hybrid DFT (HSE06) gives Mg on Si's site next to interstitial F in 4H-SiC in P63mc (on the quasi-cubic site of Si, net spin 2 μB at charge +1 and 1 μB at charge 0) (remark: the spin is unsure) a transition level above valence band (+1/0) of 0.48 eV and a transition level below conduction band (+1/0) of 2.66 eV.